| Crystal | Case | Method | Remark | Estimated outward kinetic energy of the ejected F atom after a recoil of 9.549 eV [eV] | Estimated outward kinetic energy of the ejected F atom after a recoil of 10.2 eV [eV] | Estimated outward kinetic energy of the ejected F atom after a recoil of 12.45 eV [eV] |
|---|---|---|---|---|---|---|
| fluorinated α-Al2O3(0001), with 15.3 bridging F per nm² | recoil ejection of F from the surface, kick 25° from the outward normal at a random open azimuth to the F atom, which has 2 F-Al bonds to the surface and is outermost, 1.37 nm² cell at 0 K | r2SCAN molecular dynamics | not checked against measurements | 0.25 | 0.73 | 2.60 |